ordered In0.75Al0.25Sb0.5As0.5 (C2, no. 5), at 0.5 gigapascals by GGA-PBEsol (remark: doubtful: the gap is so narrow that the bands may be crossed or inverted) → computed energy gap 0.10 eV